Compound, System, Method, Remark, "Orders of magnitude in uptake-rate ratio, TiSi2(001) over HfO2, at 150 °C", "Orders of magnitude in uptake-rate ratio, TiSi2(001) over HfO2, at 250 °C", "Orders of magnitude in uptake-rate ratio, TiSi2(001) over HfO2, at 350 °C"
bare C54-TiSi2(001) vs. a-HfO2 (6.7 OH/nm²), "initial uptake of tetrakis(dimethylamido)hafnium after the inhibitor 3-hexyne (100 Pa; a full layer wherever it stays), p_precursor = 10 Pa", transition-state theory on optB88-vdW//r2SCAN+rVV10 (no better than guessing on published processes), "r2SCAN+rVV10 missed its lab check on sticking probabilities; first steps on ideal surfaces, not a film's selectivity; one patch of a glass that a learned potential made; the slab has a lower form; this approach missed its lab check on selectivity; uptake on TiSi2(001) is rough", -21.2, -19.2, -17.9